DFT results

1. monoclinic HfO2 in P21/c, N on O's site next to interstitial Cu, charge -1, spin 1/2, on the O site with 4 Hf at a mean 2.20 Å, about C1 symmetry, nucleus: Hf with 7 O at 2.03 to 2.29 Å, 4.3 Å from the atom with the most spin: PBEsol on HSE06 geometries (remark: hardly checked against measurements for such a metal; this charge is never the stable one; the orbital term is left out, and may be large; the isotropic part lacks core polarization) ¹⁷⁷Hf isotropic hyperfine parameter a_iso 44.6 MHz, ¹⁷⁷Hf dipolar HFC A_dip (A∥ = A_iso + 2A_dip) 1.41 MHz